Computed values

crystal, case, functional, remark, G(reactant complex) − G(separated reactants) at 25 °C [kJ mol⁻¹]
aqueous cleavage of the Si-N bond of Si(OSi(OH)3)(OH)2-NHSiH3 (a cluster model of nitride with silica on it) by HF, "3 added explicit waters, c(etchant) = 1 mol/L, along the associative path", ωB97M-V/SMD//B3LYP-D4, this method missed its lab check, 17.0